Computed values

Si2GeN4 (Imma)
functional: PET-MAD-S 1.6 (machine-learned potential)
energy of mixing from Ge3N4 and Si3N4 in the Fd-3m structure: 49.79 meV/atom